amorphous Ir₄₅Ta₅₅ with one Ir atom replaced by Mg, averaged over the different sites by PBEsol on r²SCAN geometries (remark: the same calculation in r2SCAN missed its lab check; a learned potential made the glass; only 1 site gave a value; sites were chosen for an easy hop of the host's atom) => difference in vacancy-mediated diffusion activation energy from Ir self-diffusion, taken as barrier difference less vacancy binding energy -0.04 eV
Pd on Ir's site in amorphous Ir45Ta55, mean over sites by r²SCAN (remark: this method missed its lab check; a learned potential made the glass; only 2 sites gave a value; sites were chosen for an easy hop of the host's atom) => difference in vacancy-mediated diffusion activation energy from Ir self-diffusion, taken as barrier difference less vacancy binding energy -0.20 eV